Simulation summary

Task: estimate the r²SCAN+rVV10 on rescaled r²SCAN geometries result for B bound to a monovacancy in Au (Fm3̄m, cubic) (equilibrated vacancies, P_B₂H₆ = P_H₂ = 1 bar, provided no compound phase forms) (remark: not checked against measurements).
Answer: common logarithm of the equilibrium B-to-host atom ratio in solid solution at 100 °C -22.6, common logarithm of the equilibrium B-to-host atom ratio in solid solution at 400 °C -9.8 and common logarithm of the equilibrium B-to-host atom ratio in solid solution at 800 °C -3.7